Calculated properties

Formula & Space group & Method & Remark & Result \\
\hline
C$_6$H$_{26}$As$_2$Mn$_3$N$_8$S$_6$ & P-1, #2 & r²SCAN + spin-orbit coupling & - & magnetocrystalline anisotropy constant 0.016 MJ/m³; magnetic anisotropy energy (MAE) 0.018 meV per magnetic atom; net spin magnetization 0.11 T \\
Zr$_3$In$_2$OF$_{12}$ & R-3m, #166 & r2SCAN meta-GGA & - & elastic constant C$_{11}$ 162 GPa; elastic constant C$_{12}$ 62.1 GPa; elastic constant C$_{13}$ 28.1 GPa; elastic constant C$_{33}$ 60.2 GPa; elastic constant C$_{44}$ 15.0 GPa; elastic constant C$_{14}$ 0.4 GPa \\
SnAu$_2$Er$_2$ & P4$_2$/mnm, #136 & r2SCAN meta-GGA & - & spectral reflectance R(λ) at 450 nm 58 %; spectral reflectance R(λ) at 550 nm 62 %; spectral reflectance R(λ) at 633 nm 59 %; spectral reflectance R(λ) at 650 nm 59 % \\
Sc5Mg4Ni & P4/mmm & r2SCAN meta-GGA & - & nearest-neighbour Sc–Ni distance 2.73 Å; nearest-neighbour Sc–Mg distance 3.18 Å \\
Ba2SrAlGe2 & Ibam & r2SCAN meta-GGA & - & EFG tensor eigenvalue V$_{zz}$ for Ba -11.6 ×10²¹ V/m²; Ba quadrupolar asymmetry parameter η$_Q$ 0.05; unsigned quadrupole coupling constant (QCC) of Ba 66.1 MHz; highest ν$_{NQR}$(Ba) 33.1 MHz; EFG tensor eigenvalue V$_{zz}$ for Sr -5.30 ×10²¹ V/m²; Sr quadrupolar asymmetry parameter η$_Q$ 0.47 \\
Rh2As & Fm-3m & r2SCAN meta-GGA & - & ε″ (interband, 3 eV) 10; ε″ (interband, 5 eV) 11 \\
C$_7$H$_4$NO$_4$Rh & P2$_1$/c, #14 & r²SCAN+rVV10 & - & 2p orbital population per C atom (occupied states) 2.5; occupied C 2p band center relative to the valence band maximum -6.25 eV; 2p orbital population per O atom (occupied states) 4.5; occupied O 2p band center relative to the valence band maximum -6.14 eV \\
beta-silver telluride & - & r2SCAN meta-GGA & - & elastic constant C$_{11}$ 96.4 GPa; elastic constant C$_{12}$ 43.2 GPa; elastic constant C$_{13}$ 54.4 GPa; elastic constant C$_{22}$ 73.5 GPa; elastic constant C$_{23}$ 40.7 GPa; elastic constant C$_{33}$ 87.4 GPa \\
Mg$_4$Y & I4/m, #87 & r2SCAN meta-GGA & - & spectral width of the hyperbolic regime 0.00 eV; interband ε$_2$ averaged over 800–2500 nm 55 \\
C$_7$H$_{13}$BCl$_3$NTi & P2$_1$, #4 & r²SCAN+rVV10 & - & energy spacing of the two uppermost valence bands 0.00 eV \\
Ir$_3$NiY$_2$Si$_4$ & P-4m2, #115 & r2SCAN meta-GGA & - & magnetization 0.035 T; spin polarization P at the Fermi energy 7 % \\
GaAuTe$_3$ & P-1, #2 & r²SCAN+rVV10 & - & mean Bader basin volume V$_{Bader}$ of Au 25.0 Å³; mean Bader basin volume V$_{Bader}$ of Ga 17.7 Å³; mean Bader basin volume V$_{Bader}$ of Te 35.8 Å³ \\
Ga$_3$Mg$_5$ & I4/mcm, #140 & r2SCAN meta-GGA & - & Fermi-level DOS projected onto Ga 4s orbitals (per eV per Ga atom) 0.065; Fermi-level DOS projected onto Ga 4p orbitals (per eV per Ga atom) 0.58 \\
FeMoY & R-3m, #166 & r2SCAN meta-GGA & - & calculated energy band gap 0.00 eV \\
C$_{14}$H$_6$Dy$_2$K$_2$O$_{18}$ & P-1, #2 & r²SCAN+rVV10 & 4f levels left out & hull distance 98 meV atom⁻¹; density 3.01 g cm⁻³ \\
Ag9Zn2In & P4/mmm & r2SCAN meta-GGA & - & mean Bader basin volume V$_{Bader}$ of Ag 17.7 Å³; mean Bader basin volume V$_{Bader}$ of Zn 13.9 Å³; mean Bader basin volume V$_{Bader}$ of In 18.1 Å³ \\
Sn$_2$Mn$_3$S$_2$ & R-3m, #166 & r2SCAN meta-GGA & - & shear modulus μ 32.9 GPa; modulus of elasticity 79.7 GPa; lateral contraction ratio ν 0.21; density 5.70 g cm⁻³; bulk modulus under hydrostatic loading 43.7 GPa; universal elastic anisotropy (A$_U$) 0.25 \\
Cs2KFe(CN)6 & P21/c & r2SCAN meta-GGA & - & magnetic ordering (Curie) temperature 0.25 K; mean-field ordering temperature 0.33 K; Weiss temperature 0.33 K; magnon band width 0.26 meV; spin-wave stiffness coefficient 1.7 meV Å²; micromagnetic exchange constant 0.00 pJ/m \\
Sc$_3$SbTe$_3$ & I4$_1$32, #214 & r²SCAN+rVV10 & - & EFG tensor eigenvalue V$_{zz}$ for Sc -1.27 ×10²¹ V/m²; Sc quadrupolar asymmetry parameter η$_Q$ 0.26; unsigned quadrupole coupling constant (QCC) of Sc 6.78 MHz; highest ν$_{NQR}$(Sc) 1.44 MHz; EFG tensor eigenvalue V$_{zz}$ for Sb 0.27 ×10²¹ V/m²; Sb quadrupolar asymmetry parameter η$_Q$ 0.00 \\
AuMgSr & P-62m, #189 & r2SCAN meta-GGA & - & Re ε$_r$ at 633 nm wavelength -11; imaginary relative permittivity (2nk) at 633 nm 14 \\
GaAuSe$_2$ & C2, #5 & r²SCAN+rVV10 & - & mean Bader basin volume V$_{Bader}$ of Au 26.0 Å³; mean Bader basin volume V$_{Bader}$ of Ga 14.0 Å³; mean Bader basin volume V$_{Bader}$ of Se 30.6 Å³ \\
Mg5TiZn6 & Cmmm & r2SCAN meta-GGA & - & ħω_p 4.20 eV; √⟨v_F²⟩ 5.39 ×10⁵ m/s; interconnect figure of merit ρλ 16.9 ×10⁻¹⁶ Ω m²; minimum unscreened plasma frequency 3.86 eV; maximum plasma frequency 4.73 eV; resistivity × MFP along the best axis 14.6 ×10⁻¹⁶ Ω m² \\
Zn$_{11}$Pr & I4$_1$/amd, #141 & r2SCAN meta-GGA & - & ħω_p 3.75 eV; √⟨v_F²⟩ 6.01 ×10⁵ m/s; interconnect figure of merit ρλ 23.3 ×10⁻¹⁶ Ω m²; minimum unscreened plasma frequency 3.52 eV; maximum plasma frequency 4.17 eV; resistivity × MFP along the best axis 20.2 ×10⁻¹⁶ Ω m² \\
PtSnSe & Pca21 & r2SCAN meta-GGA & - & b-axis hole effective mass 0.24 mₑ; a-axis hole mass m$_h$,a 0.45 mₑ; c-axis hole effective mass 0.62 mₑ \\
Ni$_2$FeTi$_3$ & P4/mmm, #123 & r2SCAN meta-GGA & - & ρ × λ (worst axis) 13.5 ×10⁻¹⁶ Ω m²; current spin polarization -35 % \\
C$_{15}$H$_8$O$_4$ & P-1, #2 & r²SCAN+rVV10 & - & hull distance 247 meV atom⁻¹; energy of cohesion 5.62 eV atom⁻¹; density 1.62 g cm⁻³ \\
RbO$_8$F$_6$ & P-1, #2 & r²SCAN+rVV10 & - & hull distance 22 meV atom⁻¹; energy of cohesion 2.41 eV atom⁻¹; density 2.56 g cm⁻³ \\
Pd$_6$CrTe & P4/mmm, #123 & r2SCAN meta-GGA & - & elastic constant C$_{11}$ 199 GPa; elastic constant C$_{12}$ 135 GPa; elastic constant C$_{13}$ 138 GPa; elastic constant C$_{33}$ 185 GPa; elastic constant C$_{44}$ 56.3 GPa; elastic constant C$_{66}$ 57.7 GPa \\
PtCa & P6$_3$/mmc, #194 & r2SCAN meta-GGA & - & 5d orbital population per Pt atom (occupied states) 9.5; mean energy of the filled platinum 5d states measured from the Fermi level -2.86 eV \\
TmDy$_2$Na$_3$Te$_6$ & C2/m, #12 & r²SCAN+rVV10 & - & effective electron mass in the b direction 0.39 mₑ; effective electron mass in the a direction 0.39 mₑ; conduction-band effective mass normal to the (001) plane 0.63 mₑ \\
WCe$_6$O$_{12}$ & R-3, #148 & r²SCAN+U & - & cell volume per atom 15.2 Å³/atom \\
Fe$_6$MnCr & R-3m, #166 & r2SCAN meta-GGA & - & ρ × λ (worst axis) 13.5 ×10⁻¹⁶ Ω m²; current spin polarization 39 % \\